Q: What does PET-OMat-S (machine-learned potential) give for Tl3TaSe4 (thallium tantalum selenide) in I-43m?
A: The ΔHf is -0.60 eV/atom.

Q: What does MS-B86bl give for Fe3 Pb1 in P6_3/mmc?
A: The ΔHf is 0.22 eV/atom.

Task: estimate the DFT-LDA result for CdCrSn in P4/nmm (remark: doubtful: it includes the strain energy of another functional's geometry).
Answer: ΔHf 0.32 eV/atom

Task: estimate the PET-OMat-S (machine-learned potential) result for Al1 Ge1 Mo6 in Pm-3.
Answer: ΔHf -0.20 eV/atom

Q: What does HSE06 hybrid DFT give for Mg2LaBiO6 in R-3?
A: The ΔHf is -2.19 eV/atom.

Q: What does GGA-PBEsol give for C3 Si1 Ta2 Zr2 in Imm2?
A: The ΔHf is -0.45 eV/atom.

Q: What does HSE06 hybrid DFT give for C3 N3 Ti5 V1 in P3m1?
A: The ΔHf is -1.36 eV/atom.

Task: estimate the LAK result for Hf2 O8 Sn1 Ti1 in Cmm2 (remark: doubtful: it includes the strain energy of another functional's geometry).
Answer: ΔHf -3.30 eV/atom

Q: What does PET-MAD-S 1.6 (machine-learned potential) give for N4 Sc2 Sn1 Zn1 in I-4?
A: The ΔHf is -1.00 eV/atom.

Task: estimate the HSE06 hybrid DFT result for β-CuCNS in R3m.
Answer: ΔHf 0.09 eV/atom

Task: estimate the RPA@r2SCAN result for CaGaH5 in P21 (remark: doubtful: it includes the strain energy of another functional's geometry).
Answer: ΔHf -0.21 eV/atom

Q: What does rSCAN give for InGa3NAs3 in Pm (remark: doubtful: it includes the strain energy of another functional's geometry)?
A: The ΔHf is -0.29 eV/atom.